| compound | system | functional | remark | segregation energy from a substitutional site in bulk Cu (negative if bound) (most stable site) [eV] |
|---|---|---|---|---|
| Zr segregated to the coincidence interface between Cu(111) and Ti(0001) | one solute atom per 0.66 nm², matched at 4:3 surface cells, rotated by 30°, Ti strained by -0.6% and -0.6% | RPBE | not checked against measurements; an idealized interface, with no sites tried inside the Ti | -0.14 |